Calculated properties

Al₂B₂Mn₂Ni (No. 10); DFT (r2SCAN); G: 122 GPa; Young's modulus: 288 GPa
CGa₂Mo₂ (No. 194); isotropic Eliashberg theory in r2SCAN; superconducting transition temperature from isotropic Eliashberg theory: 0.0 K